{"formula": "ScZrRuGa", "sg": "P4mm", "xc": "r2SCAN", "colour CIELAB (L*)": 80, "colour CIELAB (a*)": 0.00, "colour CIELAB (b*)": 2, "colour CIELAB (C*)": 2}
{"formula": "cubic Hf6Ru7Ga16", "sg": "Fm-3m", "xc": "r2SCAN", "colour CIELAB (L*)": 77, "colour CIELAB (a*)": -3, "colour CIELAB (b*)": 9, "colour CIELAB (C*)": 9}
{"formula": "Ti2ReZn", "sg": "P4/mmm", "xc": "r2SCAN", "colour CIELAB (L*)": 75, "colour CIELAB (a*)": 3, "colour CIELAB (b*)": -5, "colour CIELAB (C*)": 6}
{"formula": "orthorhombic Hf2RuIr", "sg": "Cmcm", "xc": "r2SCAN", "colour CIELAB (L*)": 75, "colour CIELAB (a*)": 1, "colour CIELAB (b*)": 2, "colour CIELAB (C*)": 3}
{"formula": "orthorhombic PtAu2Zn4", "sg": "Cmmm", "xc": "r2SCAN", "colour CIELAB (L*)": 88, "colour CIELAB (a*)": -4, "colour CIELAB (b*)": 16, "colour CIELAB (C*)": 16}
{"formula": "NbFeCoIn", "sg": "F-43m", "xc": "r2SCAN", "colour CIELAB (L*)": 77, "colour CIELAB (a*)": 1, "colour CIELAB (b*)": -3, "colour CIELAB (C*)": 4}
{"formula": "triclinic RhInGa3", "sg": "P1", "xc": "r2SCAN", "colour CIELAB (L*)": 82, "colour CIELAB (a*)": 1, "colour CIELAB (b*)": 2, "colour CIELAB (C*)": 2}
{"formula": "2H-niobium diselenide", "xc": "r²SCAN+rVV10", "colour CIELAB (L*)": 65, "colour CIELAB (a*)": -2, "colour CIELAB (b*)": -5, "colour CIELAB (C*)": 6}
{"formula": "tetragonal Hf5RuRh4", "sg": "P4/mmm", "xc": "r2SCAN", "colour CIELAB (L*)": 67, "colour CIELAB (a*)": 9, "colour CIELAB (b*)": 4, "colour CIELAB (C*)": 10}
{"formula": "tetragonal LaNiPdGa2", "sg": "P4/nmm", "xc": "r2SCAN", "colour CIELAB (L*)": 80, "colour CIELAB (a*)": 2, "colour CIELAB (b*)": 8, "colour CIELAB (C*)": 8}
{"formula": "orthorhombic RhPt3Zn", "sg": "Cmcm", "xc": "r2SCAN", "colour CIELAB (L*)": 86, "colour CIELAB (a*)": 0.00, "colour CIELAB (b*)": 3, "colour CIELAB (C*)": 3}
{"formula": "monoclinic Sc6N5", "sg": "C2/m", "xc": "r2SCAN", "colour CIELAB (L*)": 53, "colour CIELAB (a*)": 3, "colour CIELAB (b*)": -3, "colour CIELAB (C*)": 5}
{"formula": "hexagonal CaCuSi", "sg": "P-6m2", "xc": "r2SCAN", "colour CIELAB (L*)": 85, "colour CIELAB (a*)": -6, "colour CIELAB (b*)": 4, "colour CIELAB (C*)": 7}
{"formula": "tetragonal LaIn2Pb", "sg": "P4/mmm", "xc": "r2SCAN", "colour CIELAB (L*)": 87, "colour CIELAB (a*)": 0.00, "colour CIELAB (b*)": 7, "colour CIELAB (C*)": 7}
{"formula": "ZrV3C", "sg": "Pnma", "xc": "r2SCAN", "colour CIELAB (L*)": 78, "colour CIELAB (a*)": 1, "colour CIELAB (b*)": 1, "colour CIELAB (C*)": 1}
{"formula": "tetragonal Nb5Cu4Si4", "sg": "I4/m", "xc": "r2SCAN", "colour CIELAB (L*)": 76, "colour CIELAB (a*)": 1, "colour CIELAB (b*)": 2, "colour CIELAB (C*)": 2}
{"formula": "rhombohedral Ba2In17", "sg": "R-3m", "xc": "r2SCAN", "colour CIELAB (L*)": 92, "colour CIELAB (a*)": 0.00, "colour CIELAB (b*)": -1, "colour CIELAB (C*)": 1}
{"formula": "orthorhombic La2PS", "sg": "Pmmn", "xc": "r²SCAN+rVV10", "colour CIELAB (L*)": 53, "colour CIELAB (a*)": -8, "colour CIELAB (b*)": -9, "colour CIELAB (C*)": 12}
{"formula": "tetragonal MgCu5Ge2", "sg": "P4/mmm", "xc": "r2SCAN", "colour CIELAB (L*)": 82, "colour CIELAB (a*)": -3, "colour CIELAB (b*)": -2, "colour CIELAB (C*)": 4}
{"formula": "orthorhombic TbPtSi", "sg": "Pnma", "xc": "r2SCAN", "colour CIELAB (L*)": 72, "colour CIELAB (a*)": 2, "colour CIELAB (b*)": 5, "colour CIELAB (C*)": 5}
{"formula": "orthorhombic Ni5GaAl2", "sg": "Cmmm", "xc": "r2SCAN", "colour CIELAB (L*)": 81, "colour CIELAB (a*)": -1, "colour CIELAB (b*)": 12, "colour CIELAB (C*)": 12}
{"formula": "Nb3Ni3Rh2", "sg": "Pmmm", "xc": "r2SCAN", "colour CIELAB (L*)": 84, "colour CIELAB (a*)": -1, "colour CIELAB (b*)": 1, "colour CIELAB (C*)": 1}
{"formula": "Zr3Pd12Al", "sg": "P4/mmm", "xc": "r2SCAN", "colour CIELAB (L*)": 84, "colour CIELAB (a*)": -1, "colour CIELAB (b*)": -1, "colour CIELAB (C*)": 1}
{"formula": "tetragonal Ca2AlSi2", "sg": "P4/mbm", "xc": "r2SCAN", "colour CIELAB (L*)": 74, "colour CIELAB (a*)": -6, "colour CIELAB (b*)": -2, "colour CIELAB (C*)": 7}